1. adsorbed H atom on amorphous HfO2 (6.7 OH/nm²), surface concentration 0.84E14 cm-2: r2SCAN+rVV10 (remark: one small patch, and a learned potential made the glass) shortest H(adsorbate)-O(surface) bond length 0.96 angstrom
2. atomic H adsorbed on TiN(111), with a full layer of O in the places of the next N, surface concentration 1.08E14 cm-2: r2SCAN+rVV10 (remark: an idealized termination) shortest H(adsorbate)-O(surface) bond length 0.96 angstrom
3. atomic H adsorbed on fluorinated bixbyite Y2O3(111), with 3.1 bridging F per nm², surface concentration 0.52E14 cm-2: r2SCAN+rVV10 shortest H(adsorbate)-O(surface) bond length 0.96 angstrom